First-principles data

Ag2ZnSiTe4 (Pc), temperature: 600, bands: hse06, carriers: electrons, doping: 19 by AMSET without the carriers' screening of phonons (r2SCAN's bands fitted to HSE06's, with spin-orbit coupling) -> mobility of electrons at 600 K by AMSET 152 cm²/(V s), mobility of electrons at 600 K by AMSET along the second-best axis 146 cm²/(V s), share of polar phonons in the pure crystal's scattering of electrons at 600 K 90 %, rate at which polar phonons scatter electrons in the pure crystal at 600 K 42.2 per ps, mobility with 10¹⁹ electrons per cm³ at 600 K by AMSET 87 cm²/(V s), conductivity with 10¹⁹ electrons per cm³ at 600 K by AMSET 140 S/cm